At the DFT-PBEsol level, CaAlSi (Imma) shows a density of states within about 0.2 eV of the Fermi level of 0.379 states/eV per atom, a shear modulus (Hill average) of 50.30 GPa, a Young's modulus (Hill average) of 121.1 GPa, a Drude plasma energy (mean over directions) of 4.943 eV, a resistivity times mean free path, ρλ (mean over directions) of 14.78 10⁻¹⁶ Ω m² and a Poisson's ratio (Hill average) of 0.204.
According to OFR2, TaS2 (tantalum disulfide) (R-3m, #166) (-0.8% biaxial strain in the (0001) plane) has a density of states within about 0.2 eV of the Fermi level of 0.501 states/eV per atom and a mean Fermi velocity of 5.212 10⁵ m/s.
At the WC level, HfVW2 (F-43m, #216) (on the lattice of NbVW2) shows a density of states within about 0.2 eV of the Fermi level of 1.134 states/eV per atom and a mean Fermi velocity of 5.104 10⁵ m/s.
At the DFT (LDA) level, Nb3Co2Cu (P-3m1, #164) (+2% uniaxial strain along [11-20]) shows a density of states within about 0.2 eV of the Fermi level of 0.885 states/eV per atom.
At the WC level, LaRu2Ge2 (I4/mmm, #139) shows a density of states within about 0.2 eV of the Fermi level of 0.475 states/eV per atom.
According to DFT-r2SCAN, Mn2CrSn (F-43m, #216) has a density of states within about 0.2 eV of the Fermi level of 1.068 states/eV per atom, a mean Fermi velocity of 3.182 10⁵ m/s, a spin polarisation near the Fermi level of -49.83 % and a largest spin moment on one atom of 4.121 μB.
At the HSEsol level, W3Zn (Pm-3n, #223) shows a density of states within about 0.2 eV of the Fermi level of 0.236 states/eV per atom.
According to v2-sregTM, CuCrSe2 (copper chromium diselenide) (R3m, #160) (at 15 GPa) has a density of states within about 0.2 eV of the Fermi level of 0.101 states/eV per atom, a spin polarisation near the Fermi level of -3.32 % and a largest spin moment on one atom of 2.848 μB.